PBE predicts that H2InFeO4 (Pm, monoclinic) (remark: not the ground state) has a magnetic moment per atom of 0.62 Bohr magnetons per atom.

PBEsol gives Fe2Co3PtNi6 (Pm) (+2% biaxial strain in the (010) plane) a magnetic moment per atom of 1.20 Bohr magnetons per atom.

r²SCAN predicts that MnRh (Pm-3m) has a magnetic moment per atom of 2.09 Bohr magnetons per atom.

PBE predicts that Al3TiN4 (Pm-3m, cubic) (constrained to the TiGa3N4 lattice) has a magnetic moment per atom of 0.03 Bohr magnetons per atom.

HSE06 predicts that MnVO4 (Pmn21) (+2.25% shear strain between [100] and [001]) has a magnetic moment per atom of 0.67 Bohr magnetons per atom.

r²SCAN gives a freestanding sheet of MnF2 (manganese(II) fluoride) a magnetic moment per atom of 1.67 Bohr magnetons per atom.

r²SCAN gives Ca2TiRuO6 (Fm-3m) a magnetic moment per atom of 0.20 Bohr magnetons per atom.

PBE predicts that a freestanding sheet of FeMnTe2 (+2% in-plane uniaxial strain perpendicular to the shortest lattice vector, other dimensions fixed) has a magnetic moment per atom of 0.94 Bohr magnetons per atom.

PBE predicts that FeSb2 (iron diantimonide) (Pnnm, orthorhombic) has a magnetic moment per atom of 0.31 Bohr magnetons per atom.

PBEsol predicts that Co4GdMg (F-43m, cubic) (remark: not the ground state) has a magnetic moment per atom of 1.91 Bohr magnetons per atom.

PBEsol predicts that Ni2FeMn (C2/m, monoclinic) (uniaxial strain ε = +2% along [100]) (remark: not the ground state) has a magnetic moment per atom of 1.40 Bohr magnetons per atom.

optB88-vdW+U predicts that TiNbHfO6 (Imm2, orthorhombic) has a magnetic moment per atom of 0.11 Bohr magnetons per atom.

PBEsol predicts that NiCO3 (R-3c) (+3% shear strain between [11-20] and [1-100]) has a magnetic moment per atom of 0.00 Bohr magnetons per atom.

Measurements on FeCo (Pm-3m) find a saturation moment per atom of 2.5 μB (0 K). LDA predicts that FeCo (R-3m, rhombohedral) has a magnetic moment per atom of 0.00 Bohr magnetons per atom.

In experiments on unstrained MnAu2 (tetragonal, I4/mmm), the saturation moment per atom is 1.13 μB (in a saturating field, field-induced ferromagnetic state, fields up to 300 kOe, pulsed-field magnetization). AM05 predicts that MnAu2 (I4/mmm) (+3% biaxial strain in the (001) plane) has a magnetic moment per atom of 1.33 Bohr magnetons per atom.

PBEsol gives Ni5PtMn2 (Pmmm, orthorhombic) (+2% strain along [100], no Poisson relaxation) a magnetic moment per atom of 1.18 Bohr magnetons per atom.

PBEsol predicts that RbFeF4 (rubidium tetrafluoroferrate(III)) (P4/mmm, tetragonal) ((001)-plane biaxial strain: +1%) has a magnetic moment per atom of 0.00 Bohr magnetons per atom.

WC predicts that MnFeCo3Ni3 (P4mm) has a magnetic moment per atom of 1.55 Bohr magnetons per atom.

r²SCAN predicts that Co5Ag6Cu (P3m1) (-3.6% biaxial strain in the (10-10) plane) has a magnetic moment per atom of 0.79 Bohr magnetons per atom.

PBEsol gives Cu2NiCo2 (P3m1, trigonal) (uniaxial strain ε = -1.5% along [0001]) a magnetic moment per atom of 0.75 Bohr magnetons per atom.

PBEsol predicts that double perovskite OsLiBa2O6 ((111)-plane biaxial strain: +0.75%) (remark: doubtful: the smearing may have much effect on the result) has a magnetic moment per atom of 0.00 Bohr magnetons per atom.

PBE+U gives Sr2CrGaO5 (Ima2) a magnetic moment per atom of 0.00 Bohr magnetons per atom.

optB86b-vdW predicts that Ni6CoMn (P4/mmm, tetragonal) has a magnetic moment per atom of 1.10 Bohr magnetons per atom.

PBE+U gives V2PbLiF9 (C2/c, monoclinic) a magnetic moment per atom of 0.00 Bohr magnetons per atom.

PBE gives MoIrO4 (Cmmm, orthorhombic) (at 15 GPa) (remark: not the ground state) a magnetic moment per atom of 0.16 Bohr magnetons per atom.

HSE06 gives SnCoNa2O4 (C2/m, monoclinic) ((001)-plane biaxial strain: +2%) a magnetic moment per atom of 0.38 Bohr magnetons per atom.

BLYP+U predicts that perovskite rubidium manganese fluoride ((001)-plane biaxial strain: -3%) has a magnetic moment per atom of 0.00 Bohr magnetons per atom.

When unstrained Ni2MnGa (Fm-3m) is measured, the saturation moment per atom is 1.05 μB. PBEsol predicts that Ni2MnGa (Fm-3m) (+1.5% uniaxial strain along [111]) has a magnetic moment per atom of 1.01 Bohr magnetons per atom.

PBE gives FeAl (Pm-3m) a magnetic moment per atom of 0.35 Bohr magnetons per atom.

PBEsol gives V3Ti3GeSi2 (P-6, hexagonal) a magnetic moment per atom of 0.16 Bohr magnetons per atom.

LDA gives Ce2RuAlO6 (P4/mmm) a magnetic moment per atom of 0.13 Bohr magnetons per atom.

Experimentally, Fe (bct, I4/mmm) has a saturation moment per atom of 2.2 μB (40 K, 0.8 nm film on MgO(001), Au capped, polarised neutron reflection). PBE gives Fe (I4/mmm) (-3.6% biaxial strain in the (110) plane, other dimensions held) a magnetic moment per atom of 0.00 Bohr magnetons per atom.